Calculated properties

* monoclinic HfO2 [P21/c], F on O's site next to interstitial H, in its lowest form at each charge: HSE06 hybrid DFT (remark: not checked against measurements) min eig(P$_{ij}$), elastic dipole tensor, q = -2, E$_{F}$ − E$_{VBM}$ = 0 (positive for expansion) -0.8 eV, intermediate principal value of the force dipole tensor (elastic dipole, positive for dilation of the crystal) in the -2 charge state, E$_{F}$ at the valence band top 6.8 eV, P$_{1}$ in the -2 charge state for E$_{F}$ = E$_{v}$ (elastic dipole principal values ordered P$_{1}$ ≥ P$_{2}$ ≥ P$_{3}$, positive for dilatation of the crystal) 14.8 eV
* baddeleyite (ZrO$_{2}$), oxygen divacancy (Va$_\text{O}$–Va$_\text{O}$), charge +1, spin 1/2, on the O site with 4 Zr at a mean 2.21 Å and the O site with 3 Zr at a mean 2.09 Å, about C1 symmetry, nucleus: Zr with 6 O at 2.05 to 2.18 Å, 4.14 Å from the atom with the most spin: r²SCAN on HSE06 geometries (remark: not checked against measurements) quadrupole interaction constant eQV_zz/h for zirconium-91 -63.8 MHz
* Si$_{30}$C$_{10}$O$_{55}$H$_{30}$ model of organosilicate glass (SiCOH) with a methyl-to-silicon ratio of 1:3, reaction Si-O + NH3 → Si-NH2 + H-O of one molecule with one Si-O bond, with the unreacted molecule near a typical 1.6 Å bond between the Si to be attacked (4 O neighbors) and the leaving O (2 Si neighbors, bond angle 153°): r²SCAN+rVV10 (remark: the glass is a bond-switching model) internuclear distance r between the attacked silicon and the leaving oxygen 1.73 Å, Si···N separation of the attacked centre and the guest molecule's N 1.92 Å, r(N_mol···H_transferred) 1.02 Å, O···H distance (leaving atom to transferred atom) 2.40 Å
* gas-phase dissociation AlMe2(OAc) → AlMe2 + OAc: r²SCAN-D4//ωB97X-D3(BJ) (remark: not checked against measurements) D_0 5.61 eV
* gas-phase reaction Ta(CH3O)5 → TaO(CH3O)4 + CH3: a collision-limit estimate on ωB97M-V//PBE0-D3(BJ) with Lindemann falloff (remark: not checked against measurements) log10 of the upper limit to the rate constant in s⁻¹ at 300 °C in 100 Pa of N$_{2}$ -14.9
* amorphous InGaZnO4 (cooled at 270 K/ps), O atom (bonded to 1 In and 2 Ga; 2.62 Å from the defect) at interstitial H (charge -1; as H on metal; nearest metals Ga at 1.6 Å, Zn at 2.5 Å, Zn at 2.8 Å, Ga at 3.1 Å and Ga at 3.2 Å): r2SCAN meta-GGA (remark: such values missed their lab check; a learned potential made the glass; usually not the lowest form at this charge; the sign means little, as η is near 1) oxygen-17 quadrupolar coupling C_Q 5.98 MHz, asymmetry η$_{Q}$ of the quadrupole coupling tensor 0.94
* amorphous SiO$_{2}$ surface with an OH density of 4.1 nm⁻², reaction O-H* + RuCpEt(CO)2 → O-Ru(C5H5)(CO)2* + C2H6 (RuCpEt(CO)2 = dicarbonyl(cyclopentadienyl)(ethyl)ruthenium) at a full inhibitor layer of (dimethylamino)trimethylsilane (bound by SiMe3(NMe2) + H* → SiC3H9* + C2H7N; 2.8 per nm²), 1.45 nm² of surface per supercell: optB88-vdW//r²SCAN+rVV10 (remark: not checked against measurements; from a constrained structure, not a true saddle; one patch of a glass that a learned potential made; the slab has a lower form) transition-state energy relative to the separated reactants 3.04 eV, activation energy from the adsorbed state 3.88 eV, shift of the transition-state energy by the inhibitor, inhibited less uninhibited surface, each at its best site 3.20 eV
* P-4m2 phase of Si$_{3}$Ge with indium substituted for 2.08% of its silicon atoms (7.5×10²⁰ dopants per cm³), ordered alloy, periodic array of neutral dopants, site beside 2 Si and 2 Ge, at the undoped r2SCAN lattice, site symmetry mm2, no spin-orbit coupling: LAK on r²SCAN geometries (remark: the same calculation in HSE06 missed its lab check; another form is close in energy, and other methods may prefer it) calculated band-gap change ΔE$_{g}$ for jellium hole doping of the pure host to the same carrier concentration 0.015 eV, optical mass of the pristine host at the same hole density with compensating jellium 0.360 m₀, unscreened plasma energy of the undoped host at the same hole concentration with a jellium background 1.70 eV